Simulation summary

| compound | symmetry | case | functional | remark | result | experiment |
|---|---|---|---|---|---|---|
| MgY$_{2}$Zn$_{4}$ | C2/m | - | HSE06 hybrid DFT | - | DOS within ~0.4 eV of E$_{F}$ 0.454 states/eV per atom; Hill-averaged shear modulus G$_{H}$ 38.30 GPa; Hill Young's modulus E$_{H}$ 95.53 GPa; Poisson's ratio (Voigt–Reuss–Hill average) 0.247; isotropic aggregate V$_{P}$ 4.603 km s⁻¹; polycrystalline transverse sound velocity 2.668 km s⁻¹ | - |
| ScAgSnS$_{4}$ | Imma | Cl replacing S ($\mathrm{Cl_{S}}$) (next to 1 Ag, 1 Sc and 2 Sn), 1 in 16 | r2SCAN meta-GGA | - | substitution energy E$_{sub}$ -0.54 eV | - |
| Y$_{8}$RuCu$_{2}$(1 0 0) | C2/m | 8.1 Å film | GGA-PBEsol | - | calculated VBM–CBM gap 0.00 eV | - |
| HgGaSbTe(11-20) | R3m | 4.4 Å film | MS0 | - | valence band maximum below the vacuum level 5.14 eV | - |
| CuGaOS | P21/c | - | HSEsol | doubtful | orientationally averaged effective hole mass (harmonic average) 0.740 m0 | - |
| ThFeH$_{6}$ | R-3m | Lu replacing Th ($\mathrm{Lu_{Th}}$), 1 in 4 | HSE06 hybrid DFT | - | calculated largest energy gap near the Fermi level 1.458 eV; calculated energy gap between occupied and unoccupied states 0.000 eV; total spin moment per cell 1 Bohr magnetons; maximum local spin moment 0.491 Bohr magnetons | - |
| HfZrN2O | I4mm | - | MACE-MPA-0 (machine-learned potential) | - | lowest Γ-point phonon frequency excluding acoustic modes (imaginary reported as negative) 130.1 1/cm | - |
| Cs$_{3}$AuGe$_{4}$(1 0 0) | Pmmn | 17.8 Å film | r2SCAN+D3(BJ) | doubtful: it includes the strain energy of another functional's geometry | E$_{surf}$ 0.38 J m-2 | - |
| NiAgCu$_{5}$(11-20) | R3m | 3.9 Å film | EAM (force field) | - | E$_{surf}$ 1.60 J m-2 | - |
| ordered LaSe$_{0.5}$S$_{1.5}$ | Pc | - | MACE-MPA-0 (machine-learned potential) | - | Hill-averaged shear modulus G$_{H}$ 36.32 GPa; Hill Young's modulus E$_{H}$ 93.30 GPa; highest zone-center phonon frequency of the computed cell 292.2 1/cm; excess enthalpy over a mechanical mixture of P21/c LaSe$_{2}$ and P21/c LaS$_{2}$ -0.691 meV atom⁻¹; Poisson's ratio (Voigt–Reuss–Hill average) 0.284; isotropic aggregate V$_{P}$ 4.788 km s⁻¹ | - |
| stannite-type Cu$_{2}$HgSiTe$_{4}$ | - | - | r2SCAN meta-GGA | - | lattice constant a 6.157 Å; unit-cell parameter c 11.82 Å | a = 6.095 Å (tetragonal) |
| TlHgCl$_{3}$(0 0 1) | Pnma | 13.9 Å film | SevenNet-l3i5 (machine-learned potential) | - | E$_{surf}$ 0.04 J m-2 | - |
| ZrPd$_{5}$Ag$_{2}$(1 0 0) | I4/mmm | 4.0 Å film | PET-MAD-S 1.6 (machine-learned potential) | - | E$_{surf}$ 1.62 J m-2 | - |
| CoFe | - | (110) film, about 8 Å thick, with Mn for the outermost Fe | GGA-PBEsol | - | electron work function 4.80 eV | - |
| NbVW$_{2}$ | F-43m | neutral Nb-on-W antisite defect ($\mathrm{Nb_{W}}$) (next to 4 V and 4 W), 32-atom cell | GGA-PBEsol | - | DOS within ~0.4 eV of E$_{F}$ 0.873 states/eV per atom | - |
| wurtz-stannite Ag$_{2}$CdGeS$_{4}$ | - | Bi replacing Cd ($\mathrm{Bi_{Cd}}$), 1 in 4 | HSE06 hybrid DFT | - | calculated largest energy gap near the Fermi level 0.930 eV; calculated energy gap between occupied and unoccupied states 0.863 eV; total spin moment per cell 1 Bohr magnetons; maximum local spin moment 0.309 Bohr magnetons | undoped Ag2CdGeS4 (orthorhombic, Pna2_1, Pna21): band gap = 2.32 eV |
| TiRu$_{3}$Al$_{2}$(0 1 0) | Cmmm | 6.3 Å film | r2SCAN meta-GGA | - | electron work function 4.72 eV | - |
| Hf$_{2}$CoNi$_{6}$ | - | (001) film, about 12 Å thick (on the ordered crystal's own axes), with Ru for the outermost Ni | r2SCAN meta-GGA | - | electron work function 5.10 eV | - |
| Ba$_{2}$ZnO$_{3}$ | C2/c | Pt replacing Zn ($\mathrm{Pt_{Zn}}$), 1 in 4 | RS-DDH+SOC | - | calculated largest energy gap near the Fermi level 3.754 eV; calculated energy gap between occupied and unoccupied states 3.754 eV | - |
| SrCu$_{3}$Ge$_{2}$(1 0 0) | C2/m | 21.3 Å film | BEEF-vdW | - | DOS within ~0.2 eV of E$_{F}$ 0.468 states/eV per atom | - |
| MgPdGa | - | (10-10) film, about 8 Å thick (on the ordered crystal's own axes), with Al for the outermost Ga | HSE06 hybrid DFT | - | calculated VBM–CBM gap 0.00 eV | - |
| Cd$_{3}$Zn$_{3}$SSe$_{5}$ | P3m1 | neutral Cd vacancy ($\mathrm{V_{Cd}}$) (site 3 of 3), 36-atom cell | GGA-PBEsol | - | calculated energy gap between occupied and unoccupied states 0.000 eV | - |
| TiS$_{2}$ | I4$_{1}$/amd | Re replacing Ti ($\mathrm{Re_{Ti}}$), 1 in 8 | AM05 | doubtful | total spin moment per cell 0.199 Bohr magnetons; maximum local spin moment 0.119 Bohr magnetons | - |
| CuC4N6 | P42/mnm | - | HSEsol | - | reflectance R at λ = 589 nm 7.238 %; 589 nm refractive index 1.736; extinction coefficient k at 589 nm 0.000; 193 nm refractive index 2.116; extinction coefficient k at 193 nm 0.015 | - |
| AgCuGa2Se4 | I-4 | - | BLYP | doubtful: it includes the strain energy of another functional's geometry | formation energy per atom -0.47 eV/atom | - |
| Ba3CaGe2O8 | P-3m1 | - | HSE06 hybrid DFT | - | calculated largest energy gap near the Fermi level 6.031 eV; calculated energy gap between occupied and unoccupied states 6.031 eV | - |
| Cs$_{2}$PbCl$_{2}$IBr | Fmm2 | - | optB88-vdW | - | excess enthalpy over a mechanical mixture of I4/mmm Cs$_{2}$PbCl$_{2}$Br$_{2}$ and I4/mmm Cs$_{2}$PbCl$_{2}$I$_{2}$ 3.769 meV atom⁻¹ | - |
| Ta | Im-3m | Ni substitutional ($\mathrm{Ni_{Ta}}$), 1 in 32 | optB88-vdW | doubtful | DOS within ~0.4 eV of E$_{F}$ 1.244 states/eV per atom | - |
| Mg$_{2}$Cd$_{2}$STe$_{3}$(0 1 0) | Cm | 11.1 Å film | TASK | - | valence band maximum below the vacuum level 5.92 eV | - |
| tetragonal PtTl2Cl5Br | I4mm | neutral vacant Pt site, 36-atom cell | GGA-PBEsol | - | calculated largest energy gap near the Fermi level 1.259 eV; calculated energy gap between occupied and unoccupied states 1.259 eV | - |
| Y4SnPTe2 | P2/m | neutral P-on-Te antisite (site 2 of 2), 32-atom cell | DFT-LDA | - | DOS within ~0.4 eV of E$_{F}$ 0.305 states/eV per atom | - |
| Co$_{2}$N | - | (100) film, about 8 Å thick, with Zn for the outermost Co | PBEsol+DMFT | - | largest long-lived d-shell local moment in the paramagnetic state 0.326 Bohr magnetons; instantaneous d-shell moment (maximum over sites) 1.563 Bohr magnetons; m*/m$_{band}$ 1.553 | - |